Simulation summary

1. Ru2InPb3 (space group Fmmm): GGA-PBEsol electronic DOS in a window of about ±0.4 eV centered on the Fermi energy 0.833 states/eV per atom, ω_max(Γ) of the simulation cell 191.5 cm⁻¹
2. Zr₂VN₂(110) (space group C2/m), thickness t = 8.2 Å: BEEF-vdW (remark: doubtful: it includes the strain energy of another functional's geometry) surface energy per unit area 2.6 J m⁻²
3. SnAsTe3 (space group R3m): rVV10 mean atomic volume 31 Å³ per atom
4. CaPtGa (space group P-6m2), (11-20) surface, 4.3 Å film: HISS work function 3.2 eV